First-principles data

Q: What does r2SCAN give for trigonal ScHf3O2S2 (No. 156)?
A: The formation energy is -1.97 eV per atom.